Task: estimate the HSEsol result for Sc6YBiO12 [R-3].
Answer: Θ$_{D}$ (elastic) 539.9 K